Computed values

CCSD(T)//ωB97X-D3(BJ) predicts that the gas-phase ion-pair formation e⁻ + ScCl2(OMe) → ScCl(OMe)⁺ + Cl⁻ + e⁻ (remark: not checked against measurements) has an E_th (thermochemical, 0 K) of 8.16 eV.